Relaxed structures from a DFT study of these cases:
- N on O's site with added H near the interface of amorphous HfO2 on amorphous In3GaZn2O8
- N on O's site near the interface of amorphous HfO2 on amorphous In3GaZn2O8

They can include metastable forms and reference structures, such as a clean host or a free molecule. Learned potentials proposed many of the starting structures, and made any amorphous part.

A periodic cell (Ga10HHf40In30NO159Zn20, charge +4), relaxed in r2SCAN:
261
Lattice="11 0 0 0 11 0 0 0 26.6804" pbc="T T T"
O 4.3 5.768 0.34
In 1.698 9.293 0.281
O 5.061 0.004 0.509
Ga 0.812 4.112 0.743
O 3.449 8.29 0.744
O 10.484 5.421 0.896
In 9.609 1.853 0.969
Zn 5.074 1.886 1.056
O 0.375 7.819 1.133
O 6.963 5.322 1.442
Zn 6.891 7.43 1.433
O 7.404 9.664 1.483
O 8.838 7.363 1.602
In 9.617 9.414 1.815
O 0.55 2.643 1.901
O 0.708 10.237 1.933
In 1.861 0.988 2.03
O 1.917 5.055 2.011
In 4.846 9.529 1.993
In 3.653 6.516 2.145
Zn 7.223 0.418 2.296
In 8.858 5.277 2.321
O 3.559 2.197 2.371
Ga 0.725 6.485 2.398
O 9.231 0.422 2.496
Zn 5.909 4.118 2.479
O 6.372 2.264 2.551
O 9.114 3.216 2.764
O 5.379 7.625 2.773
O 3.142 10.454 2.973
Zn 3.011 3.8 3.299
O 2.107 7.343 3.319
O 4.583 5.026 3.504
O 5.816 10.708 3.562
O 10.518 5.893 3.657
In 1.575 9.266 3.739
Zn 4.328 0.939 3.759
In 10.977 3.461 3.943
O 10.304 9.114 3.911
Zn 7.752 2.411 3.961
O 0.723 1.334 4.224
O 7.913 5.631 4.239
In 10.005 0.161 4.531
In 5.829 6.582 4.646
In 9.277 7.388 4.652
O 1.865 3.852 4.859
O 7.324 8.098 4.892
O 8.06 0.695 4.973
In 6.703 9.954 5.332
O 3.608 1.49 5.414
O 7.116 3.085 5.684
O 9.838 3.694 5.662
O 3.922 6.914 5.71
Ga 8.131 4.659 5.849
O 1.927 9.232 5.805
In 1.622 1.466 6.15
In 2.683 5.274 6.154
O 4.793 9.776 6.341
O 6.348 5.497 6.355
O 10.798 0.142 6.528
O 9.958 7.978 6.526
Ga 3.465 8.483 6.515
Ga 4.331 0.516 6.794
Zn 5.537 3.574 6.752
Zn 0.35 9.244 6.927
In 7.688 1.431 6.988
O 7.524 10.358 7.224
O 3.857 4.156 7.427
O 1.102 5.569 7.43
O 5.628 1.593 7.483
O 8.839 5.358 7.468
In 10.637 4.033 7.642
O 2.813 0.532 7.816
O 0.934 2.365 7.95
Ga 9.194 7.12 7.906
O 9.14 2.324 8.13
Zn 6.573 6.056 8.142
O 3.069 8.142 8.352
In 10.459 0.627 8.574
O 6.478 4.074 8.74
O 7.608 7.631 8.749
O 0.631 9.752 8.855
Zn 1.396 6.588 8.995
In 7.126 9.787 9.149
O 10.439 7.059 9.259
In 2.719 10.059 9.291
Zn 2.245 2.124 9.379
In 4.499 4.457 9.389
Zn 5.439 1.295 9.483
O 7.3 1.003 9.737
In 8.187 3.455 9.699
O 4.909 10.335 9.693
O 10.254 4.274 9.786
O 9.198 10.024 9.778
O 5.462 6.402 9.883
O 4.137 2.546 10.068
O 2.882 5.533 10.22
In 3.733 7.46 10.299
Ga 10.637 8.791 10.253
O 10.57 1.21 10.552
O 2.394 0.494 10.718
O 1.426 7.737 10.675
Ga 9.985 5.917 10.788
In 7.236 7.124 10.922
O 8.177 5.297 11.052
O 1.787 3.01 11.209
O 6.676 9.073 11.205
In 8.646 0.588 11.26
O 9.328 7.665 11.386
In 10.751 3.044 11.633
Ga 5.125 10.037 11.635
O 8.612 2.74 11.661
O 3.611 8.881 11.774
Zn 0.862 0.345 11.879
In 3.522 1.842 12.026
O 0.073 9.593 12.046
In 2.295 4.807 12.097
O 0.058 5.21 12.188
O 5.393 0.837 12.276
In 1.583 8.2 12.747
Zn 8.12 4.236 12.813
H 6.301 2.611 12.885
O 5.999 6.193 12.99
O 3.914 3.64 13.137
In 9.365 8.84 13.135
O 8.281 10.766 13.122
O 10.861 1.477 13.206
N 6.4 5.125 13.439
O 2.511 0.776 13.572
O 2.399 6.333 13.571
O 5.245 9.821 13.643
O 6.753 2.6 13.745
O 10.839 7.483 13.917
O 7.844 7.808 14.044
O 1.282 3.759 14.052
Zn 6.03 8.157 14.134
Hf 6.237 0.538 14.297
O 9.322 4.484 14.313
Zn 3.405 10.214 14.347
Hf 0.108 5.554 14.351
Zn 9.45 0.714 14.535
Ga 2.986 3.794 14.758
O 2.275 8.692 14.768
Hf 1.027 1.46 14.889
Hf 5.952 3.894 15.312
O 0.106 10.653 15.314
O 7.826 0.331 15.527
O 4.974 1.994 15.467
Zn 8.423 6.812 15.518
Hf 3.093 6.908 15.513
O 4.166 4.956 15.582
O 4.916 7.779 15.647
O 10.323 2.239 15.736
O 1.506 5.679 16.005
O 5.435 10.587 16.047
O 2.402 2.623 16.138
O 7.071 5.396 16.065
O 10.011 5.924 16.192
O 2.59 10.988 16.164
O 7.445 2.813 16.325
Hf 9.226 3.844 16.355
Hf 1.128 9.588 16.695
Hf 4.162 0.908 16.974
O 7.515 7.845 17.022
Hf 5.709 8.874 17.207
O 2.325 7.837 17.287
Hf 7.736 1.014 17.397
O 10.601 8.242 17.402
O 10.96 4.09 17.639
Hf 0.498 6.386 17.701
O 9.319 10.676 17.761
Hf 1.814 3.387 17.937
O 8.495 4.658 18.134
Hf 6.955 5.92 18.099
O 5.886 1.288 18.306
O 9.172 2.104 18.296
O 5.613 4.49 18.396
O 5.123 7.403 18.411
Hf 8.859 8.778 18.409
O 4.275 10.03 18.39
O 1.143 10.606 18.444
O 7.039 9.96 18.483
O 3.388 2.091 18.564
O 2.052 5.174 18.762
O 0.88 2.06 19.094
Hf 10.388 0.547 19.271
O 8.106 7.117 19.444
Hf 3.461 8.177 19.428
Hf 9.872 3.704 19.488
O 10.54 5.904 19.499
Hf 5.209 2.956 19.554
O 1.39 7.737 19.755
O 9.879 9.436 20.042
Hf 5.8 10.662 20.043
Hf 2.418 0.727 20.057
O 6.835 2.622 20.526
O 4.452 1.076 20.663
O 9.766 1.958 20.721
O 8.546 4.579 20.692
Hf 1.4 5.804 20.696
O 3.518 6.591 20.667
O 2.622 9.767 20.723
O 4.948 9.038 20.84
O 0.571 0.199 20.997
O 0.381 3.999 20.997
O 4.299 3.78 21.147
Hf 9.15 6.416 21.126
Hf 0.609 9.091 21.223
O 7.243 10.696 21.339
O 2.247 1.965 21.668
O 10.99 7.005 21.876
Hf 0.253 2.158 22.114
Hf 7.436 3.607 22.123
O 7.953 7.695 22.097
Hf 4.293 5.575 22.297
O 6.314 5.313 22.359
O 2.149 5.654 22.559
Hf 3.815 9.181 22.622
Hf 4.093 2.193 22.68
Hf 8.149 9.609 22.677
O 1.891 8.589 22.815
O 10.16 9.442 22.81
O 4.164 0.076 23.092
O 8.738 5.366 23.065
O 6.13 2.416 23.255
O 8.864 2.651 23.297
O 4.738 7.441 23.264
O 3.954 4.08 23.633
O 0.557 0.706 23.727
O 0.405 3.286 23.806
Hf 7.186 6.669 23.826
Hf 1.283 6.907 23.873
O 7.218 8.723 24.26
O 8.574 10.982 24.258
O 3.169 1.857 24.545
Hf 9.693 4.23 24.557
Hf 7.472 1.747 24.72
Hf 10.457 10.28 24.718
O 6.09 0.237 24.922
O 10.856 5.944 24.901
O 3.679 9.24 24.854
O 5.681 5.83 24.984
O 2.759 6.341 25.048
Hf 4.088 0.153 25.276
Hf 1.138 1.917 25.285
O 0.544 8.533 25.252
O 7.992 3.572 25.484
O 8.339 6.341 25.492
Hf 3.834 4.339 25.619
Hf 4.427 7.427 25.637
Hf 7.233 9.933 26.102
O 10.818 0.585 26.218
O 10.556 3.144 26.188
O 9.244 9.188 26.223
O 5.277 3.155 26.321
O 2.134 3.54 26.275
Zn 6.72 4.751 26.309
Hf 9.979 7.154 26.37
O 2.362 0.353 26.518
O 6.021 8.302 26.548
O 7.891 1.008 26.661

A periodic cell (Ga10HHf40In30NO159Zn20, charge +1, net moment 1 μB), relaxed in r2SCAN:
261
Lattice="11 0 0 0 11 0 0 0 26.6804" pbc="T T T"
O 4.351 5.725 0.332
In 1.731 9.25 0.283
O 5.074 10.993 0.526
O 3.481 8.25 0.735
Ga 0.844 4.075 0.75
O 10.515 5.386 0.912
In 9.63 1.825 0.958
Zn 5.061 1.867 1.076
O 0.413 7.774 1.134
O 6.995 5.293 1.437
Zn 6.913 7.391 1.437
O 7.432 9.634 1.484
O 8.863 7.331 1.594
In 9.631 9.379 1.805
O 0.578 2.611 1.919
O 0.718 10.191 1.936
In 1.868 0.944 2.034
O 1.943 5.032 2.006
In 4.859 9.495 1.975
In 3.664 6.487 2.112
Zn 7.225 0.402 2.263
In 8.882 5.253 2.328
O 3.564 2.154 2.41
Ga 0.739 6.446 2.413
O 9.242 0.395 2.486
O 6.405 2.252 2.52
Zn 5.926 4.105 2.472
O 9.131 3.188 2.757
O 5.387 7.596 2.771
O 3.139 10.4 2.971
Zn 3.021 3.78 3.313
O 2.128 7.314 3.312
O 4.592 5.005 3.484
O 5.806 10.69 3.549
O 10.519 5.885 3.671
Zn 4.289 0.872 3.803
In 1.571 9.222 3.757
O 10.289 9.072 3.906
Zn 7.752 2.398 3.955
In 10.978 3.408 3.966
O 0.702 1.285 4.238
O 7.895 5.619 4.225
In 9.972 0.118 4.518
In 5.772 6.569 4.663
In 9.246 7.361 4.669
O 1.854 3.867 4.836
O 7.286 8.076 4.903
O 8.03 0.67 4.952
In 6.655 9.932 5.334
O 3.526 1.378 5.447
O 9.789 3.656 5.643
O 7.053 3.073 5.655
O 3.866 6.887 5.744
Ga 8.079 4.636 5.831
O 1.88 9.179 5.824
In 1.558 1.334 6.195
In 2.611 5.248 6.212
O 6.303 5.464 6.341
O 4.753 9.709 6.357
O 10.723 0.085 6.515
O 9.889 7.975 6.543
Ga 3.406 8.436 6.606
Zn 5.485 3.566 6.824
Ga 4.255 0.429 6.856
In 7.636 1.429 6.952
Zn 0.313 9.203 6.963
O 7.476 10.357 7.217
O 5.572 1.561 7.409
O 8.793 5.353 7.42
O 1.001 5.57 7.437
O 3.801 4.169 7.48
In 10.548 4.019 7.661
O 2.719 0.382 7.842
O 0.851 2.332 7.921
Ga 9.116 7.099 7.918
O 9.075 2.327 8.089
Zn 6.455 6.024 8.139
O 2.985 8.097 8.422
In 10.336 0.594 8.553
O 7.523 7.585 8.744
O 6.356 4.04 8.769
O 0.525 9.755 8.863
Zn 1.383 6.695 8.971
In 7.031 9.706 9.11
O 10.371 7.032 9.266
Zn 5.417 1.314 9.41
Zn 2.111 2.056 9.367
In 2.636 9.959 9.447
In 4.348 4.439 9.509
O 4.927 10.392 9.605
O 7.28 1.159 9.726
O 9.074 10.033 9.731
In 8.022 3.341 9.756
O 10.038 4.26 9.787
O 5.338 6.379 9.755
O 3.998 2.448 9.898
O 2.686 5.633 10.162
Ga 10.51 8.791 10.252
O 10.444 1.224 10.507
In 3.739 7.379 10.6
O 2.289 0.527 10.735
O 1.287 7.89 10.705
Ga 9.784 5.921 10.778
In 6.99 7.066 11.027
O 1.657 3.026 11.166
O 7.996 5.266 11.159
O 6.592 9.09 11.156
In 8.559 0.559 11.261
O 9.149 7.671 11.332
In 10.62 3.059 11.589
O 3.464 9.156 11.56
Ga 5.095 10.129 11.58
O 8.51 2.692 11.762
Zn 0.751 0.393 11.852
In 3.545 1.941 11.937
In 2.043 4.872 12.049
O 10.825 9.689 12.045
O 4.031 4.065 12.123
O 10.877 5.251 12.164
O 5.413 0.892 12.255
O 5.207 6.828 12.466
In 1.366 8.344 12.746
Zn 8.097 4.201 12.911
O 10.8 1.527 13.149
In 9.133 8.788 13.109
O 8.084 10.693 13.061
Ga 5.017 5.151 13.168
O 2.228 6.5 13.434
O 2.594 1.005 13.566
O 5.155 9.836 13.647
N 6.454 4.21 13.833
O 10.689 7.575 13.914
Zn 5.818 8.032 13.929
O 1.303 3.916 13.965
O 7.673 7.662 14.009
Hf 6.342 0.391 14.215
O 9.308 4.617 14.381
Hf 0.1 5.663 14.36
Zn 3.361 10.406 14.353
Zn 9.738 0.727 14.668
Hf 1.167 2.032 14.69
O 2.212 8.832 14.667
H 3.303 4.589 14.884
O 4.09 5.166 14.96
O 5.246 1.944 15.095
O 8.04 0.457 15.428
Hf 3.032 7.126 15.407
O 0.434 10.952 15.37
Zn 8.316 6.735 15.529
O 10.423 2.408 15.683
O 4.898 7.862 15.654
Hf 5.906 3.827 15.873
O 1.538 5.852 15.941
O 5.761 10.708 16.121
O 2.462 2.416 16.217
O 10.043 5.996 16.234
O 6.906 5.496 16.328
O 3.049 10.754 16.301
O 7.544 2.831 16.418
Hf 9.334 3.918 16.394
Hf 1.287 9.789 16.704
Hf 4.315 1.193 16.852
O 7.653 7.946 17.032
Hf 5.811 8.916 17.178
O 4.614 3.413 17.347
O 2.457 7.903 17.275
Hf 7.824 0.936 17.359
O 10.782 8.308 17.398
O 0.134 4.117 17.601
Hf 0.632 6.438 17.699
O 9.502 10.699 17.682
Hf 2.025 3.33 17.927
O 8.64 4.686 18.17
O 5.948 1.283 18.288
O 9.234 2.08 18.309
Hf 7.095 6.035 18.33
O 5.3 7.396 18.421
Hf 9.03 8.824 18.355
O 4.501 9.909 18.503
O 7.218 10.036 18.49
O 1.269 10.702 18.501
O 3.354 1.864 18.669
O 2.183 5.186 18.746
O 0.89 2.162 19.151
Hf 10.475 0.582 19.28
O 5.988 4.803 19.282
Hf 10.045 3.695 19.446
Hf 3.619 8.171 19.402
Hf 5.238 2.998 19.453
O 10.674 5.885 19.514
O 8.335 7.203 19.497
O 1.496 7.727 19.744
O 10.005 9.495 20.019
Hf 5.896 10.703 20.027
Hf 2.494 0.689 20.112
O 6.828 2.438 20.504
O 4.52 1.04 20.725
O 9.819 1.97 20.748
O 8.683 4.524 20.704
Hf 1.531 5.79 20.662
O 3.635 6.589 20.669
O 2.715 9.723 20.742
O 5.072 9.04 20.899
O 0.632 0.196 21.037
O 4.294 3.699 21.136
O 0.469 4.018 21.059
Hf 9.294 6.354 21.155
Hf 0.702 9.081 21.209
O 7.334 10.64 21.368
O 2.303 1.944 21.729
O 0.106 6.992 21.889
Hf 7.509 3.475 22
Hf 0.319 2.163 22.112
O 8.035 7.619 22.103
Hf 4.407 5.498 22.229
O 6.421 5.195 22.384
O 2.268 5.641 22.549
Hf 3.909 9.135 22.608
Hf 4.159 2.151 22.662
Hf 8.212 9.534 22.676
O 1.97 8.568 22.831
O 10.227 9.402 22.81
O 4.198 0.034 23.12
O 8.867 5.357 23.078
O 6.2 2.357 23.255
O 8.907 2.613 23.298
O 4.817 7.369 23.277
O 4.041 4.05 23.625
O 0.607 0.677 23.745
O 0.45 3.259 23.837
Hf 7.267 6.584 23.809
Hf 1.359 6.87 23.843
O 7.28 8.647 24.273
O 8.619 10.923 24.265
O 3.225 1.838 24.57
Hf 9.731 4.206 24.56
Hf 7.525 1.706 24.698
Hf 10.513 10.247 24.707
O 6.136 0.186 24.933
O 10.939 5.909 24.912
O 3.757 9.193 24.862
O 5.764 5.785 25
O 2.813 6.299 25.06
Hf 4.131 0.116 25.274
Hf 1.185 1.885 25.292
O 0.595 8.502 25.253
O 8.055 3.505 25.515
O 8.416 6.254 25.494
Hf 3.871 4.299 25.599
Hf 4.496 7.373 25.601
Hf 7.286 9.883 26.087
O 10.852 0.554 26.225
O 10.607 3.113 26.207
O 9.295 9.142 26.226
O 5.309 3.127 26.341
O 2.18 3.507 26.294
Zn 6.762 4.682 26.313
Hf 10.039 7.11 26.36
O 2.393 0.306 26.523
O 6.051 8.277 26.566
O 7.929 0.953 26.66

A periodic cell (Ga10HHf40In30NO159Zn20, charge +1, net moment 1 μB), relaxed in r2SCAN:
261
Lattice="11 0 0 0 11 0 0 0 26.6804" pbc="T T T"
O 4.345 5.735 0.33
In 1.725 9.256 0.277
O 5.077 10.992 0.515
Ga 0.838 4.082 0.743
O 3.474 8.257 0.734
O 10.512 5.394 0.909
In 9.625 1.831 0.954
Zn 5.078 1.865 1.07
O 0.401 7.787 1.131
O 6.997 5.293 1.434
Zn 6.91 7.389 1.428
O 7.424 9.647 1.486
O 8.857 7.337 1.597
In 9.631 9.382 1.803
O 0.582 2.614 1.911
O 0.72 10.202 1.93
In 1.876 0.951 2.02
O 1.942 5.04 1.995
In 4.866 9.498 1.971
In 3.665 6.494 2.116
Zn 7.231 0.402 2.291
In 8.884 5.258 2.33
O 3.575 2.157 2.403
Ga 0.738 6.454 2.405
O 9.247 0.398 2.48
O 6.412 2.253 2.522
Zn 5.929 4.103 2.467
O 9.139 3.192 2.753
O 5.391 7.599 2.768
O 3.145 10.407 2.959
Zn 3.028 3.787 3.295
O 2.125 7.321 3.305
O 4.599 5.009 3.478
O 5.806 10.69 3.556
O 10.522 5.893 3.666
In 1.575 9.232 3.746
Zn 4.289 0.875 3.803
O 10.294 9.077 3.902
Zn 7.763 2.413 3.957
In 10.994 3.406 3.962
O 0.714 1.284 4.237
O 7.903 5.618 4.228
In 9.981 0.121 4.512
In 5.788 6.569 4.659
In 9.259 7.364 4.671
O 1.869 3.879 4.819
O 8.039 0.675 4.942
O 7.301 8.08 4.893
In 6.666 9.932 5.335
O 3.538 1.363 5.458
O 9.806 3.654 5.635
O 7.07 3.08 5.662
O 3.877 6.888 5.722
Ga 8.099 4.641 5.838
O 1.899 9.204 5.81
In 1.575 1.29 6.196
In 2.636 5.242 6.203
O 6.326 5.476 6.346
O 4.774 9.701 6.364
O 10.737 0.065 6.508
O 9.916 7.962 6.546
Ga 3.415 8.434 6.593
Zn 5.51 3.572 6.84
Ga 4.278 0.421 6.866
In 7.657 1.428 6.947
Zn 0.343 9.187 6.966
O 7.504 10.355 7.211
O 5.595 1.56 7.407
O 8.826 5.34 7.427
O 1.033 5.553 7.44
O 3.825 4.18 7.486
In 10.583 4.003 7.651
O 2.751 0.362 7.866
O 0.88 2.308 7.915
Ga 9.161 7.08 7.927
O 9.103 2.322 8.077
Zn 6.458 6.037 8.143
O 2.98 8.079 8.394
In 10.356 0.582 8.539
O 7.561 7.572 8.747
O 6.374 4.053 8.776
O 0.557 9.748 8.866
Zn 1.451 6.687 8.966
In 7.068 9.685 9.102
Zn 2.16 2.015 9.348
O 10.436 7.025 9.266
Zn 5.453 1.312 9.406
In 4.363 4.451 9.519
In 2.684 9.909 9.468
O 4.996 10.383 9.606
O 7.317 1.177 9.723
In 8.05 3.341 9.746
O 9.104 10.028 9.722
O 10.072 4.247 9.778
O 5.337 6.405 9.754
O 4.034 2.45 9.894
O 2.695 5.616 10.207
Ga 10.547 8.782 10.241
O 10.474 1.212 10.489
O 2.342 0.504 10.733
In 3.75 7.334 10.732
O 1.363 7.92 10.732
Ga 9.817 5.902 10.767
In 6.996 7.054 11.026
O 8.019 5.257 11.138
O 1.692 2.987 11.171
O 6.685 9.106 11.188
In 8.585 0.553 11.252
O 9.173 7.648 11.297
In 10.657 3.043 11.574
O 3.548 9.173 11.578
Ga 5.171 10.136 11.579
Zn 0.77 0.351 11.785
O 8.559 2.686 11.758
In 3.595 1.94 11.928
O 10.83 9.661 12.044
In 2.059 4.813 12.104
O 5.475 0.915 12.243
O 4.048 4.062 12.161
O 10.894 5.241 12.163
O 5.225 6.823 12.461
In 1.334 8.3 12.792
Zn 8.08 4.202 12.879
O 10.826 1.454 13.125
In 9.108 8.748 13.059
O 8.193 10.719 13.1
Ga 5 5.161 13.254
O 2.24 6.455 13.453
O 2.671 0.97 13.569
O 5.231 9.879 13.658
N 6.451 4.12 13.799
O 10.649 7.528 13.915
Zn 5.79 8.033 13.947
O 1.178 3.822 13.953
O 7.647 7.644 13.975
Hf 6.335 0.481 14.238
O 9.293 4.564 14.384
Hf 0.068 5.608 14.384
Zn 3.415 10.306 14.354
Zn 9.712 0.518 14.533
Hf 1.236 1.906 14.629
H 9.957 2.929 14.659
O 2.211 8.781 14.676
O 4.335 5.371 15.025
O 5.176 1.99 15.102
O 8.031 0.532 15.414
Hf 3.075 6.982 15.392
O 0.423 10.984 15.391
O 10.226 2.462 15.478
Zn 8.32 6.825 15.527
O 4.841 8.024 15.655
Hf 5.76 3.934 15.829
O 1.491 5.832 15.953
O 2.367 2.345 16.233
O 5.785 10.797 16.154
O 7.074 5.424 16.338
O 9.979 6.017 16.253
O 3.064 10.739 16.278
O 7.407 2.858 16.479
Hf 9.125 4.02 16.521
Hf 1.325 9.751 16.69
Hf 4.281 1.226 16.856
O 7.601 7.982 17.024
Hf 5.76 8.98 17.18
Hf 7.762 0.979 17.343
O 4.511 3.44 17.334
O 2.44 7.871 17.292
O 10.758 8.334 17.386
O 0.067 4.093 17.562
Hf 0.607 6.462 17.699
O 9.448 10.729 17.672
Hf 1.987 3.35 17.897
O 9.239 2.137 18.223
O 5.89 1.307 18.309
O 8.601 4.733 18.289
Hf 7.037 6.102 18.324
Hf 8.997 8.857 18.347
O 5.273 7.418 18.405
O 4.451 9.931 18.514
O 7.183 10.064 18.509
O 1.262 10.697 18.472
O 3.318 1.892 18.677
O 2.134 5.198 18.739
O 0.869 2.171 19.129
Hf 10.465 0.595 19.237
O 5.936 4.833 19.234
Hf 5.194 3.026 19.441
Hf 3.572 8.175 19.387
Hf 10.052 3.697 19.463
O 10.654 5.882 19.517
O 8.305 7.227 19.492
O 1.457 7.735 19.742
O 9.983 9.512 20
Hf 5.868 10.719 20.039
Hf 2.475 0.696 20.105
O 6.799 2.483 20.487
O 4.492 1.059 20.73
O 9.799 1.958 20.707
Hf 1.505 5.794 20.663
O 3.604 6.598 20.66
O 2.689 9.725 20.735
O 8.713 4.511 20.763
O 5.051 9.051 20.897
O 0.61 0.202 21.011
O 4.266 3.717 21.134
O 0.47 4.003 21.057
Hf 9.265 6.368 21.154
Hf 0.674 9.091 21.205
O 7.301 10.674 21.386
O 2.275 1.941 21.73
O 0.076 6.995 21.887
Hf 7.469 3.491 22
Hf 0.288 2.15 22.104
O 8.007 7.637 22.097
Hf 4.381 5.514 22.23
O 6.399 5.219 22.37
O 2.245 5.653 22.549
Hf 3.886 9.143 22.601
Hf 4.133 2.161 22.656
Hf 8.186 9.551 22.675
O 1.944 8.575 22.824
O 10.204 9.414 22.801
O 4.181 0.04 23.116
O 8.844 5.393 23.101
O 6.177 2.365 23.253
O 8.896 2.621 23.274
O 4.793 7.381 23.274
O 4.024 4.062 23.623
O 0.592 0.679 23.735
O 0.436 3.257 23.824
Hf 7.248 6.605 23.813
Hf 1.341 6.88 23.847
O 7.261 8.666 24.273
O 8.609 10.937 24.26
Hf 9.724 4.207 24.543
O 3.21 1.843 24.563
Hf 7.513 1.715 24.689
Hf 10.497 10.252 24.704
O 6.126 0.198 24.924
O 10.918 5.915 24.909
O 3.736 9.202 24.862
O 5.744 5.792 24.993
O 2.795 6.312 25.062
O 0.579 8.508 25.249
Hf 4.121 0.123 25.266
Hf 1.174 1.892 25.282
O 8.043 3.52 25.492
O 8.383 6.289 25.512
Hf 3.867 4.308 25.599
Hf 4.48 7.385 25.603
Hf 7.271 9.9 26.093
O 10.845 0.561 26.216
O 10.597 3.122 26.2
O 9.281 9.155 26.225
O 5.304 3.135 26.338
O 2.17 3.514 26.282
Zn 6.761 4.699 26.305
Hf 10.021 7.117 26.36
O 2.388 0.315 26.518
O 7.922 0.969 26.649
O 6.04 8.286 26.567
